When Fe(SO4)F in C2/c is calculated with r2SCAN, the cell volume per atom is 11.8 A^3/atom.

We ran r2SCAN on NiAlSi in F-43m (ISPIN = 1) and found that its cell volume per atom is 13.7 A^3/atom.

When MnU2O6 in C2/m is calculated with r2SCAN+U, the cell volume per atom is 12.6 A^3/atom.

We ran PBE on KBiHf2O6 in R3 and found that its cell volume per atom is 14.5 A^3/atom.

When ThCCl in C2/m is calculated with r2SCAN+rVV10, the cell volume per atom is 21.7 A^3/atom.

When AuSbTe in C2/m is calculated with r2SCAN, the cell volume per atom is 26.5 A^3/atom.

When La4Mg2CuCd in P4/mmm is calculated with r2SCAN, the cell volume per atom is 29.3 A^3/atom.

When LaRe4P12 in Im-3 is calculated with r2SCAN, the cell volume per atom is 16.4 A^3/atom.